{"formula": "wurtzite GaN", "sg": "P63mc", "case": "Fe on Ga's site next to interstitial N, charge -1, spin 3/2, about Cs symmetry, nucleus: Ga with 4 N at 1.92 to 1.96 Å, 3.06 Å from the atom with the most spin, mean of 2 alike", "xc": "DD-PBE0 on HSE06 geometries", "C_Q(⁶⁹Ga) [MHz]": -11.2, "atomic spin population (Voronoi partitioning) [electrons]": 0.006}